DFT results

| Compound | System | Theory | Remark | Optical effective mass of the electrons [m_e] | Unscreened plasma energy [eV] |
|---|---|---|---|---|---|
| InGaZnO<sub>4</sub> (R3m) containing 3.1×10²¹ cm⁻³ of Si_Zn defects (25% of Zn sites) | crystal with Ga and Zn in separate layers, periodic array of neutral dopants, at the undoped r2SCAN lattice, no spin-orbit coupling | HSE06 on r2SCAN geometries | this method missed its lab check | 0.775 | 3.30 |
| Ia-3 In<sub>2</sub>O<sub>3</sub> containing 1.9×10²¹ Nb atoms/cm³ in place of 6.25% of the In atoms | periodic array of neutral dopants, site beside 6 O, at the undoped r2SCAN lattice, site symmetry 2, no spin-orbit coupling | LAK on r2SCAN geometries | the same calculation in HSE06 missed its lab check; another form is close in energy, and other methods may prefer it | 0.551 | 2.19 |
| InGaZnO4 (R3m) with Zr on 25% of the Zn sites (3.1×10²¹ cm⁻³) | crystal with Ga and Zn in separate layers, periodic array of neutral dopants, at the undoped r2SCAN lattice, no spin-orbit coupling | LAK on r2SCAN geometries | the same calculation in HSE06 missed its lab check | 0.836 | 3.18 |
| bulk SnO<sub>2</sub> (P42/mnm) in which As substitutes for 6.25 mol% of the Sn (dopant density 1.7×10²¹ cm⁻³) | periodic array of neutral dopants, at the undoped r2SCAN lattice, no spin-orbit coupling | HSE06 on r2SCAN geometries | this method missed its lab check; the mass is rough, as the band is strongly mixed | 0.430 | 2.35 |
| P-doped 3C-SiC (F-43m) with 6.25% of the C sites substituted (3.0×10²¹ cm⁻³) | periodic array of neutral dopants, at the undoped r2SCAN lattice, no spin-orbit coupling | HSE06 on r2SCAN geometries | this method missed its lab check | 0.387 | 3.28 |
| Si (Fd-3m) with Bi on 1.56% of the Si sites (7.7×10²⁰ cm⁻³) | periodic array of neutral dopants, at the undoped r2SCAN lattice, no spin-orbit coupling | TASK on r2SCAN geometries | the same calculation in HSE06 missed its lab check; the mass is rough, as the band is strongly mixed | 0.355 | 1.73 |
| InGaZnO<sub>4</sub> (R3m) containing 3.1×10²¹ cm⁻³ of Ge_Zn defects (25% of Zn sites) | crystal with Ga and Zn in separate layers, periodic array of neutral dopants, at the undoped r2SCAN lattice, no spin-orbit coupling | r2SCAN meta-GGA | the same calculation in HSE06 missed its lab check | 0.744 | 3.37 |
| SiGe (F-43m) at a substitutional P doping level of 8.7×10²⁰ cm⁻³ (Si-site dopant fraction x = 3.7%) | ordered alloy, periodic array of neutral dopants, at the undoped r2SCAN lattice, no spin-orbit coupling | HSE06 on r2SCAN geometries | this method missed its lab check | 0.378 | 1.78 |
| 3C-SiC (F-43m) with Te on 1.56% of the C sites (7.6×10²⁰ cm⁻³) | periodic array of neutral dopants, at the undoped r2SCAN lattice, no spin-orbit coupling | r2SCAN meta-GGA | the same calculation in HSE06 missed its lab check | 0.373 | 2.36 |
| InGaZnO<sub>4</sub> (R3m) containing 3.1×10²¹ cm⁻³ of Sc_Zn defects (25% of Zn sites) | crystal with Ga and Zn in separate layers, periodic array of neutral dopants, at the undoped r2SCAN lattice, no spin-orbit coupling | LAK on r2SCAN geometries | the same calculation in HSE06 missed its lab check | 0.648 | 2.56 |
| InAs (F-43m) with S on 3.7% of the As sites (6.6×10²⁰ cm⁻³) | periodic array of neutral dopants, at the undoped r2SCAN+rVV10 lattice, no spin-orbit coupling | HSE06 on r2SCAN geometries | this method missed its lab check; the sampled k-points may miss some valleys | 0.239 | 1.95 |
| InAs (F-43m) with Sn on 3.12% of the In sites (5.6×10²⁰ cm⁻³) | periodic array of neutral dopants, at the undoped r2SCAN+rVV10 lattice, no spin-orbit coupling | TASK on r2SCAN geometries | the same calculation in HSE06 missed its lab check; the sampled k-points may miss some valleys | 0.281 | 1.65 |